Computed values

compound & system & method & remark & effective coordination number of Sr & mean bond length of Sr [Å] & effective coordination number of Hf & mean bond length of Hf [Å] & effective coordination number of O & mean bond length of O [Å] \\
\hline
tetragonal (P42/nmc) HfO2 with Sr on 3.12% of the cation sites and compensating vacancies on 1.56% of the O sites & clamped to the polar phase's (111) plane at +3% biaxial strain, in its own lowest orientation, one quasi-random Hf31SrO63 cell & r2SCAN+rVV10 & the tetragonal cell is distorted, and is tetragonal only on average & 7.7 & 2.548 & 6.5 & 2.137 & 3.3 & 2.142 \\